{"compound": "BaRhIrSn2 intermetallic", "space_group": "No. 129", "system": "(100) slab, d_slab = 9.2 Å", "method": "DFT-LDA", "density of states within about 0.2 eV of the Fermi energy [states/eV per atom]": 0.648}